First-principles data

PBE gives F substituting for O (site 2 of 4) in MgZnW2O8 (P2) (1 in 16) a substitutional energy of 0.4 eV.

rVV10 predicts that GeAs5Te9 (Cm) (far pair) has a unit-cell parameter a of 14.63 Å, a lattice parameter b of 12.28 Å, a c of 10.20 Å and a minimum distance between the two germanium atoms of 6.205 Å.

PBE gives a MgCdZnTe3(11-20) slab (P3m1, #156) (9.1-Å-thick slab) a conduction band minimum below the vacuum level of 3.7 eV.

PBE+D3(BJ) gives an ordered InAs0.75Sb0.25(11-20) slab (P3m1, #156) (4.4-Å-thick slab) an ionization energy of 5.1 eV.

LDA predicts that a B20 manganese silicide(001) slab (P213, #198) (4.5-Å-thick slab) (remark: doubtful: it includes the strain energy of another functional's geometry) has a surface energy σ of 2.7 J/m².

r2SCAN predicts that a neutral Si vacancy in α-cristobalite SiO2 (P41212) (24-atom cell) has an average outward displacement of the defect's nearest neighbors of -0.220 Å and a maximum change in position of a host atom of 0.564 Å.

rev-vdW-DF2 predicts that a sheet of Bi2S3 (R-3m) (1 layer) has a conduction band minimum below the vacuum level of 5.5 eV.

HSE06@PBE gives InGaAl2O6 (Cm) a theoretical max. energy gap near EF of 4.598 eV and a theoretical E_LUMO − E_HOMO of 4.598 eV.

Stillinger-Weber (force field) predicts that ordered ZnS0.8Te0.2 (I-4m2, #119) (remark: without LO-TO splitting) has a highest-frequency Γ mode without LO–TO splitting of 457 cm-1.

PBE gives a tantalum digermanide(001) slab (Fddd, #70) (11.1-Å-thick slab) a DOS near EF (about ±0.2 eV) of 0.633 states/eV per atom.

rSCAN gives P substituting for C in Ti2AlC MAX phase (P63/mmc) (1 in 8) a DOS near EF (about ±0.4 eV) of 0.396 states/eV per atom.

PBEsol gives a rutile tin(IV) oxide(100) slab (P42/mnm, #136) (7.1-Å-thick slab) a conduction band minimum below the vacuum level of 6.3 eV. When SnO2 (P42/mnm) is measured, the electron affinity is 4.8 eV.

revTPSS predicts that a neutral P-on-B antisite (P_{B}) (3-fold site) in B2NP (P3m1, #156) (36-atom supercell, elemental reference states) (remark: doubtful: it includes the strain energy of another functional's geometry) has a formation energy E_f of 2.6 eV.

AM05 gives Li2GeSeS2 (Cc) (remark: doubtful) a CBM effective mass of 0.56 m0.

PBEsol gives a rock-salt stannous selenide(110) slab (Fm-3m, #225) (12.6-Å-thick slab) a surface energy σ of 0.4 J/m².

PBEsol predicts that the (11-20) surface of Pb3CdTe4 (R-3m) (9.0 Å film) has an ionization energy of 4.8 eV.

PBEsol predicts that CsZnBr3 (P63/mmc, #194) has an incompressibility of 15 GPa.

PBEsol+D3(BJ) gives ordered Ba0.5Ca0.5 (Pm-3m, #221) (remark: doubtful: it includes the strain energy of another functional's geometry) a ΔEf of 0.0 eV/atom.

PBEsol predicts that a MoSi2-type FeAl2(110) slab (10.5-Å-thick slab) (remark: doubtful) has a mean nearest-neighbour distance of 2.446 Å, a film thickness (nucleus to nucleus) of 8.509 Å and a minimum distance between any two atoms of 2.412 Å.

PBEsol predicts that an Al atom occupying a Sn lattice site (Al_{Sn}) (site 5 of 5) in ordered Sn0.5Ge0.5 (Imm2, #44) (sublattice concentration 1/15) (remark: doubtful: it relaxed to a cell whose proportions differ from the given one's by over 8%) has a DOS near EF (about ±0.4 eV) of 0.124 states/eV per atom.

PBEsol gives a HfNiGe2(100) slab (Pmn21, #31) (7.8-Å-thick slab) a DOS near EF (about ±0.2 eV) of 0.535 states/eV per atom.

MACE-MPA-0 (machine-learned potential) gives the (001) surface of MoAlB MAB phase (Cmcm) (6.2 Å film) a surface energy σ of 2.6 J/m².

PBE gives the (100) surface of LuNi2B2C (I4/mmm) (5.2 Å film) a DOS near EF (about ±0.2 eV) of 0.577 states/eV per atom.

SevenNet-0 (machine-learned potential) predicts that a Hg atom occupying a Ga lattice site (Hg_{Ga}) in Ag2GaAlSe4 (I-4, #82) (sublattice concentration 1/4) has a substitutional energy of 1.4 eV.